First-principles data

Within EAM (force field), TiAu$_4$ (Pnma) is found to have a Debye temperature from elastic constants of 169.1 K.
HgBiSb (C2/m) was studied in DFT-HSE06, where its computed band-gap energy equals 0.0 eV.
calcium zirconium trioxide (I4/mcm) was studied in DFT-r2SCAN, where its enthalpy of formation equals -3.6 eV per atom. Experiment gives CaZrO3 (Pnma) a formation enthalpy of -1765.2 kJ/mol, or -3.6591 eV/atom (298 K).
ZrNb2MoGe4 (R-3m) was studied in DFT-PBEsol, where its cell volume per atom equals 17 A^3/atom.
Mn$_2$Zr$_2$CSi$_2$ (I4/mmm) was studied in RPA@PBEsol (remark: doubtful: it includes the strain energy of another functional's geometry), where its enthalpy of formation equals -0.6 eV per atom.
Within SOGGA, Sr$_3$Li$_2$Zn$_2$Sb$_4$ (P$\bar{3}$m1) (remark: without LO-TO splitting) is found to have a maximum zone-center phonon frequency (no LO-TO splitting) of 415 cm^-1.
Nb$_2$Mn$_3$Pt (P6$_3$/mmc) was studied in DFT (LDA) (remark: doubtful: it includes the strain energy of another functional's geometry), where its enthalpy of formation equals -0.3 eV per atom.
Within PET-OMat-S (machine-learned potential), Ag$_4$MnNiGe$_2$S$_8$ (Amm2) is found to have a K$_0$ of 57 GPa.
Within DFT (LDA), MgAu$_2$Ga (Fm$\bar{3}$m) is found to have an average DOS within approximately ±0.2 eV of the Fermi level of 0.299 states/eV per atom.
Within DFT-HSE06, Zr3SiO8 (I-42m) is found to have a cell volume per atom of 11 A^3/atom.
Within DFT-PBEsol, ordered Mg$_{0.4}$Cd$_{0.4}$Zn$_{0.2}$Se (Cm) is found to have a mean bond length between the Se site and its 4 nearest neighbours of 2.573 Å.
Within r2SCAN+D3(BJ), C$_6$H$_4$N$_2$O (P2$_1$/c) (external pressure of 2 GPa) is found to have a computed band-gap energy of 2.6 eV.